Calculated properties

r2SCAN on HSE06 geometries predicts that a fluorine interstitial defect in wurtzite gallium nitride (charge 0, spin 1/2, about Cs symmetry, nucleus: Ga with 4 N at 1.93 to 1.95 Å, 4.1 Å from the atom with the most spin, mean of 2 alike) (remark: this charge is never the stable one; the isotropic part lacks core polarization; in a test radical the isotropic part was over 25% off the all-electron value) has a ⁶⁹Ga isotropic hyperfine coupling of -4.15 MHz and a b(⁶⁹Ga) (axial hf term, A∥ = a + 2b) of 1.93 MHz. HSE predicts that a sodium substitutional on gallium in monoclinic gallium oxide (charge -1, spin 1/2, on the Ga site with 6 O at a mean 2.00 Å, about C1 symmetry, nucleus: Ga with 4 O at 1.81 to 1.90 Å, 1.9 Å from the atom with the most spin) (remark: the isotropic part lacks core polarization) has a ⁶⁹Ga isotropic hyperfine coupling of -80.3 MHz and a b(⁶⁹Ga) (axial hf term, A∥ = a + 2b) of -1.87 MHz.